ordered AgCuZn0.5Cd0.5 in Imm2 | SCAN (remark: doubtful: it includes the strain energy of another functional's geometry) | energy of mixing from AgCuCd and AgCuZn in the Imma structure: 0.635 meV/atom